First-principles data

According to r²SCAN with HSE06 band edges + a polaron self-interaction correction, a Ca dopant on a Zr site in ZrHfO₄ [P1̄, #2] (alloy with ordered site occupancies) (remark: a charge may not be stable) has a zero-phonon line for electron capture in charge state -1 of 4.20 eV, a relaxation energy E_rel (electron capture, initial charge -1) of 1.14 eV, an average phonon energy for electron capture in charge state -1 of 50 meV, a lower bound on the electron–phonon coupling strength (Huang–Rhys S) for electron capture at defect charge -1 of 22.7, a configuration-coordinate crossing-point barrier for electron capture by the -1 charge state of 2.04 eV and a FWHM at room temperature of the luminescence from electron capture by a centre of charge -1 of 0.65 eV.
According to r²SCAN with HSE06 band edges, a Pd dopant on a Cd site in cubic CdS [F4̄3m, #216] has a zero-phonon line for electron capture in charge state +1 of 1.40 eV, a relaxation energy E_rel (electron capture, initial charge +1) of 0.33 eV, an average phonon energy for electron capture in charge state +1 of 28 meV, a lower bound on the electron–phonon coupling strength (Huang–Rhys S) for electron capture at defect charge +1 of 12.1, a configuration-coordinate crossing-point barrier for electron capture by the +1 charge state of 0.85 eV and a FWHM at room temperature of the luminescence from electron capture by a centre of charge +1 of 0.32 eV.
At the r²SCAN with HSE06 band edges + a polaron self-interaction correction level, a Cd dopant on an Y site in yttrium aluminum garnet (Al₅Y₃O₁₂) (remark: this method missed its lab check on levels) shows a zero-phonon line for electron capture in charge state 0 of 4.81 eV, a relaxation energy E_rel (electron capture, initial charge 0) of 1.04 eV, an average phonon energy for electron capture in charge state 0 of 67 meV, a lower bound on the electron–phonon coupling strength (Huang–Rhys S) for electron capture at defect charge 0 of 15.6, a configuration-coordinate crossing-point barrier for electron capture by the 0 charge state of 3.40 eV and a FWHM at room temperature of the luminescence from electron capture by a centre of charge 0 of 0.67 eV.
At the HSE level, interstitial N in 2H-MoS2 [P63/mmc] (remark: a lower state may be missing; this method missed its lab check on levels) shows a zero-phonon line (ZPL) for hole capture at q = -1 of 0.68 eV, a lattice relaxation energy for hole capture by the -1 charge state of 0.09 eV, a ⟨ħω⟩ (h⁺ capture, initial q = -1) of 30 meV, a lower bound on the HR factor for hole capture at charge -1 of 3.0, a classical barrier for nonradiative hole capture in charge state -1 of 0.96 eV and a PL band maximum ħω_max for radiative capture of a VBM hole in charge state -1 of 0.59 eV.